| Compound | Symmetry | System | Functional | Remark | Result |
|---|---|---|---|---|---|
| BaCaOSe | P4/mmm | at p = 3 GPa | PBE | doubtful | mh* (harmonic average over directions) 1.050 m_e |
| delta-Al3Ni2 | P-3m1 | ε = +1.6% along [0001], all other strain components zero | EAM (force field) | - | total energy per atom referenced to zero strain 1.501 meV atom⁻¹; axial stress under uniaxial loading (tensile positive) 1.871 GPa |
| MgHgTe2 | R3m | - | BLYP | - | frequency of the lowest Γ-point optical mode (negative values denote imaginary frequencies) 29.62 cm^-1 |
| LuTaO4 | P-4m2 | - | HSE06@PBE | - | theoretical VBM–CBM gap 4.60 eV |